DFT results

intermetallic NbMnPd6 (space group P4/mmm) by r²SCAN -> mean Bader atomic volume of niobium 12.5 Å^3, mean Bader atomic volume of manganese 11.3 Å^3, mean Bader atomic volume of palladium 16.2 Å^3
intermetallic ZrPdCu4 (space group F-43m) by r²SCAN -> mean Bader atomic volume of zirconium 13.3 Å^3, mean Bader atomic volume of palladium 18.2 Å^3, mean Bader atomic volume of copper 12.3 Å^3